Simulation summary

r²SCAN+rVV10 gives Si2Cl6 adsorbed on bare monoclinic HfO2(001) (coverage 0.95 per nm², intact) (remark: the surface is metastable, as it has a lower form; at best metastable, as a reacted form is lower in r2SCAN+rVV10) a min. d(Cl–Hf), adsorbate Cl to surface Hf of 2.60 Å, a min. d(Si–O), adsorbate Si to surface O of 1.75 Å, a maximum change in Si–Cl bond length upon adsorption of 0.301 Å and a largest Si-Si bond length change upon adsorption of 0.082 Å.